1. gas-phase ligand exchange Cu(dmap)2 + AlH(CH3)2 → CuH(dmap) + Al(dmap)(CH3)2, dmap: 1-dimethylamino-2-propoxide: PW6B95-D3(BJ)//ωB97X-D3(BJ) (remark: not checked against measurements) enthalpy of TS 2 of 2 at 298 K relative to the separated reactants, doublet surface -113.4 kJ mol⁻¹
2. gas-phase reaction of MoI4 with N2H4 giving the oxidative-addition product Mo(NH2)2I4: ωB97M-V//ωB97X-D3(BJ) (remark: this method missed its lab check on activation energies; a lower saddle may exist) relative enthalpy of the triplet transition state for step 1 of 2 at 298 K (separated reactants = 0) -67.2 kJ mol⁻¹
3. gas-phase ligand-exchange reaction TiBr4 + In(CH3)3 → Ti(CH3)Br3 + In(CH3)2Br: PBE0-D3(BJ)//ωB97X-D3(BJ) (remark: not checked against measurements; part of the path wasn't followed, so the barrier may be higher) enthalpy barrier at 298 K for the singlet channel relative to the free reactants 2.0 kJ mol⁻¹
4. gas-phase acac/silyl exchange Rh(acac)(cod) + SiH2Cl2 → Rh(SiHCl2)(cod) + Hacac, Hacac: acetylacetone (enol), acac: acetylacetonate, cod: 1,5-cyclooctadiene: r²SCAN-D4//ωB97X-D3(BJ) (remark: not checked against measurements) TS enthalpy at 298 K relative to separated reactants (singlet pathway, step 2 of 2) 54.6 kJ mol⁻¹
5. formation of Ta(N(CH3)2)4(SiHCl2) and HN(CH3)2 from Ta(N(CH3)2)5 and SiH2Cl2 in the gas phase: r²SCAN-D4//ωB97X-D3(BJ) (remark: not checked against measurements) TS enthalpy at 298 K relative to separated reactants (singlet pathway, step 2 of 2) 89.1 kJ mol⁻¹
6. gas-phase ligand-exchange reaction AlF3 + BBr3 → AlBrF2 + BBr2F: PW6B95-D3(BJ)//ωB97X-D3(BJ) (remark: not checked against measurements) TS enthalpy at 298 K relative to separated reactants (singlet pathway, step 2 of 2) -74.6 kJ mol⁻¹
7. RhCl3 + SiHCl → Rh(SiHCl2)Cl2 (insertion, gas phase): ωB97M-V//ωB97X-D3(BJ) (remark: this method missed its lab check on activation energies; a ground state's spin is unsure) TS enthalpy at 298 K relative to separated reactants (singlet pathway, step 2 of 2) -372.1 kJ mol⁻¹
8. gas-phase addition pathway from OsO4 + BCl3 to OsO3(BCl2O)Cl: r²SCAN-D4//ωB97X-D3(BJ) (remark: not checked against measurements; DFT didn't confirm the whole path) TS enthalpy at 298 K relative to separated reactants (singlet pathway, step 1 of 2) 22.5 kJ mol⁻¹
9. gas-phase reaction of NiCl2 with N2H4 giving the oxidative-addition product Ni(NH2)2Cl2: r²SCAN-D4//ωB97X-D3(BJ) (ωB97X-V for some structures) (remark: the same calculation in ωB97M-V missed its lab check on activation energies; spin-contaminated; part of the path wasn't followed, so the barrier may be higher) enthalpy barrier at 298 K for the singlet channel relative to the free reactants 55.4 kJ mol⁻¹
10. gas-phase ligand exchange Ru(acac)2(CO)2 + AlCl3 → Ru(acac)Cl(CO)2 + Al(acac)Cl2, acac: acetylacetonate: PW6B95-D3(BJ)//ωB97X-D3(BJ) (remark: not checked against measurements) TS enthalpy at 298 K relative to separated reactants (singlet pathway, step 2 of 2) -135.2 kJ mol⁻¹
11. gas-phase reaction of Mo(CH2CHCHCH2)2 with SiH2Cl2 giving the oxidative-addition product Mo(CH2CHCHCH2)2(SiH2Cl)Cl: PBE0-D3(BJ)//ωB97X-D3(BJ) (remark: the same calculation in ωB97M-V missed its lab check on activation energies) TS enthalpy at 298 K relative to separated reactants (singlet pathway, step 2 of 2) -107.1 kJ mol⁻¹
12. gas-phase protolysis MoCp2Cl2 + HI → MoCpCl2I + CpH: PBE0-D3(BJ)//ωB97X-D3(BJ) (remark: the same calculation in ωB97M-V missed its lab check on activation energies) TS enthalpy at 298 K relative to separated reactants (singlet pathway, step 1 of 2) 76.5 kJ mol⁻¹
13. gas-phase ligand-exchange reaction HfCl4 + BBr3 → HfBrCl3 + BBr2Cl: PBE0-D3(BJ)//ωB97X-D3(BJ) (remark: not checked against measurements) TS enthalpy at 298 K relative to separated reactants (singlet pathway, step 2 of 2) -7.1 kJ mol⁻¹
14. the gas-phase ligand exchange Co(acac)2 + AlH(CH3)2 → CoH(acac) + Al(acac)(CH3)2, acac: acetylacetonate: r²SCAN-D4//ωB97X-D3(BJ) (remark: not checked against measurements) transition-state enthalpy at 298 K relative to the separated reactants, quartet path, step 1 of 2 -84.3 kJ mol⁻¹
15. gas-phase ligand exchange PtH(MeCp)(CH3)2 + AlH3 → PtH2(MeCp)(CH3) + AlH2(CH3): ωB97M-V//ωB97X-D3(BJ) (remark: not checked against measurements) TS enthalpy at 298 K relative to separated reactants (singlet pathway, step 2 of 2) -21.1 kJ mol⁻¹
16. the gas-phase reaction Ru(C2H5)Cp(CO)2 + Si(O)(OSiH3)2 → Ru(OSi(OSiH3)2(CH2CH3))Cp(CO)2, second reactant: a molecular model of a silanone, which is an Si=O; surface modeled: silica: PBE0-D3(BJ)//ωB97X-D3(BJ) (remark: not checked against measurements) TS enthalpy at 298 K relative to separated reactants (singlet pathway, step 2 of 2) -100.6 kJ mol⁻¹